## Li₂Sn₃Br₈ (No. 12)
r2SCAN with spin–orbit coupling results
magnitude of the valence-band spin splitting: 0.00 meV
k-linear spin-splitting coefficient of the valence band: 0.00 eV Å
spin splitting of the conduction band: 0.00 meV
conduction band spin splitting parameter αc: 0.00 eV Å

## NiV2O6·4H2O (C2/c)
r2SCAN+U shifted to the HSE06 gap results
photon energy hν at the 1 per micron onset of direct absorption: 4.01 eV
calculated excess of the optical onset over the energy gap: 0.01 eV
photon energy hν at the 10 per micron onset of direct absorption: 4.57 eV
α_dir(589 nm): 0.00 per μm
theoretical maximum power conversion efficiency of a 0.5 μm thick solar cell from direct absorption: 0.0 %